| Crystal | Case | Theory | Remark | Result |
|---|---|---|---|---|
| PF3* → PF2* + F* on Ru(0001) | - | optB88-vdW//rev-vdW-DF2 | not checked against measurements | ΔE_rxn (species adsorbed separately) -0.01 eV |
| bare Mo(110) | reaction C4H7O* + H2 → butanal + H* at a full inhibitor layer of butanal (bound by butanal → C4H7O* + ½ H2; 5.9 per nm²), 1.54 nm² cell | optB88-vdW//r2SCAN+rVV10 | r2SCAN+rVV10 missed its lab check on layers' densities and losses; the reference surface relaxed to a lower form | final-state energy with products adsorbed, relative to reactants at infinite separation -0.76 eV; ΔE_rxn (separated reactants → separated products) 1.01 eV; E_des of the gaseous product 1.77 eV |
| methylated a-SiO2 representing SiOCH, with surface densities of 2.8 nm⁻² for Si-CH3 and 1.4 nm⁻² for OH | reaction O-H* + Ru(EtCp)2 → O-Ru(EtCp)* + EtCpH (Ru(EtCp)2 = bis(ethylcyclopentadienyl)ruthenium) at a full inhibitor layer of benzoic acid (bound by PhCOOH + OH* → C7H5O2* + H2O; 0.7 per nm²), 1.45 nm² surface unit cell | ωB97M-V//r2SCAN+rVV10 | not checked against measurements; one patch of a glass that a learned potential made; the slab may have a lower form | final-state energy with products adsorbed, relative to reactants at infinite separation 1.11 eV |